zinc-blende GaAs in F-43m, B on Ga's site next to Ga on As's site, charge -1, spin 1/2, about Cs symmetry, nucleus: Ga with 1 Ga at 2.43 Å and 3 As at 2.48 to 2.50 Å, 2.43 Å from the atom with the most spin by HSE06 (remark: rough, as it's sensitive to the k-mesh; the isotropic part lacks core polarization) → isotropic hf interaction constant a of ⁶⁹Ga -62.5 MHz, Ga-69 dipolar hyperfine constant A_dip (A∥ = A_iso + 2A_dip) 0.35 MHz
hexagonal GaN, complex formed by Ga-site Ca and Ga-site Cd, charge -1, spin 1/2, about Cs symmetry, nucleus: Ga with 4 N at 1.90 to 1.94 Å, 1.9 Å from the atom with the most spin, mean of 2 alike by HSE06 (remark: the isotropic part lacks core polarization) → isotropic hf interaction constant a of ⁶⁹Ga -93.8 MHz, Ga-69 dipolar hyperfine constant A_dip (A∥ = A_iso + 2A_dip) -1.16 MHz
beta-Ga2O3, Ga-site Be, charge 0, spin 1/2, on the Ga site with 4 O at a mean 1.84 Å, about Cs symmetry, nucleus: Ga with 4 O at 1.83 to 1.88 Å, 4.38 Å from the atom with the most spin by r²SCAN on HSE06 geometries (remark: the isotropic part lacks core polarization; in a test radical the isotropic part was over 25% off the all-electron value) → isotropic hf interaction constant a of ⁶⁹Ga -3.36 MHz, Ga-69 dipolar hyperfine constant A_dip (A∥ = A_iso + 2A_dip) 0.20 MHz
zinc-blende GaP in F-43m, vacancy of P next to interstitial H, charge -1, spin 1/2, about Cs symmetry, nucleus: Ga with 4 P at 2.35 to 2.37 Å, 3.97 Å from the atom with the most spin by PBEsol on HSE06 geometries (remark: the isotropic part lacks core polarization) → isotropic hf interaction constant a of ⁶⁹Ga 143 MHz, Ga-69 dipolar hyperfine constant A_dip (A∥ = A_iso + 2A_dip) 6.52 MHz